Calculated properties

Tl2RuCl2Br4 (C2/m), (110) surface, 5.7 Å film by PBEsol → E_surf 0.06 J/m²